r²SCAN+rVV10 run on Mg3CdTe4 in P-43m, Sr on Mg's site, an ordered alloy (remark: this charge state isn't settled) finished: distance between Sr and its nearest neighbor Te in the +1 charge state = 3.14 Å, off-centre displacement of the Sr atom at charge +1 = 0.35 Å